Simulation summary

ScPt6Zn (space group P4/mmm, No. 123) / PBEsol / ρ(300 K): 15.9 μΩ·cm
HfZrS2Te2 (space group P-3m1, No. 164) / HSE06 (remark: doubtful: it includes the strain energy of another functional's geometry) / E_f: -1.33 eV/atom
Pt2ZnGa2 (space group P-3m1, No. 164) / WC (remark: without LO-TO splitting) / highest phonon wavenumber at q = 0 (without LO–TO splitting): 224 1/cm
Mg5ZnSe6 (space group Cm, No. 8) / r²SCAN+D3(BJ) / harmonic mean of the directional hole effective masses: 0.553 m₀ / ΔH_mix relative to MgSe (R3m) and ZnSe (R3m): 8.755 meV atom⁻¹
AlB2-type ScZn2, -2% biaxial strain in the (0001) plane / PBEsol / average volume per atom: 16.3 Å³/atom
Sc4PtIr3 (space group I4/mmm, No. 139) / r2SCAN / ρ(300 K): 7.0 μΩ·cm
HfZr2VN2 (space group Amm2, No. 38) / PBEsol / mean density of states in a window of roughly ±0.4 eV centred on EF: 0.576 states/eV per atom / highest zone-center phonon frequency of the computed cell: 574.1 1/cm
tin(II) chloride (SnCl2) (space group C2/m, No. 12), -1.2% biaxial strain in the (100) plane / r²SCAN+rVV10 / longest Cl–neighbour distance in the first coordination sphere: 2.906 Å / strain along the (100) plane normal: 2.139 %
antimony(III) telluride (Sb2Te3) (space group C2/m, No. 12) / LDA (remark: doubtful: the gap is so narrow that the bands may be crossed or inverted) / calculated E_gap: 0.07 eV [experiment: Sb2Te3 (R-3m): band gap 0.3 eV (300 K)]
LaSnSiSb (space group Pmmm, No. 47) / LAK / calculated E_gap: 0.00 eV
NbZr4Zn3 (space group P4/mmm) / PET-OMat-S (machine-learned potential) / average volume per atom: 19.2 Å³/atom
MgRh2NiC (space group P4/mmm, No. 123) / LAK / mean density of states in a window of roughly ±0.2 eV centred on EF: 0.257 states/eV per atom
TiTa2N (space group P4/nmm, No. 129) / SCAN+rVV10 / average volume per atom: 13.8 Å³/atom
LiCd2AlSe4 (space group I-42m, No. 121) / PET-MAD-S 1.6 (machine-learned potential) / G_VRH: 18.19 GPa / Young's modulus (Voigt–Reuss–Hill average): 47.81 GPa / elastic tensor component C11: 59.15 GPa / elastic tensor component C12: 31.44 GPa / elastic tensor component C13: 37.04 GPa / elastic tensor component C33: 56.08 GPa
ScCo2BSi (space group I4mm) / r2SCAN / calculated E_gap: 0.00 eV
RbAuS (space group Cmcm) / r²SCAN+D4 / calculated E_gap: 2.33 eV
In2AlP2As (space group P3m1), -3% biaxial strain in the (0001) plane / PET-MAD-S 1.6 (machine-learned potential) / directionally averaged lattice thermal conductivity κL at 300 K: 32.33 W/(m·K) / κ_lat ⊥ c at 300 K: 34.84 W/(m·K) / c-axis κ_lat at 300 K: 27.30 W/(m·K) / Tr(κL)/3 at 300 K with zero isotopic mass variance: 32.42 W/(m·K)
MgCdZn2Te4 (space group P-42m, No. 111) / WC / average volume per atom: 30.6 Å³/atom
Ti2RuZn (space group P4/mmm, No. 123) / PBEsol / average volume per atom: 14.5 Å³/atom
nickel stannate (NiSnO3) (space group R-3, No. 148), -2.25% uniaxial strain along [11-20], other dimensions held / r²SCAN+rVV10 / highest spin moment of any atom: 1.688 μ_B
Zn2C (space group P6_3/mmc, No. 194) / PBEsol (remark: without LO-TO splitting) / highest phonon wavenumber at q = 0 (without LO–TO splitting): 454 1/cm
BiInF6 (space group R-3, No. 148) / PBEsol (remark: doubtful) / harmonic mean of the directional hole effective masses: 1.226 m₀
TiWGe2Si2 (space group C2, No. 5) / r2SCAN / ρ(300 K): 50.8 μΩ·cm
TaNi5 (space group F-43m, No. 216), -1.2% uniaxial strain along [111] / PET-MAD-S 1.6 (machine-learned potential) (remark: without LO-TO splitting) / highest phonon wavenumber at q = 0 (without LO–TO splitting): 461 1/cm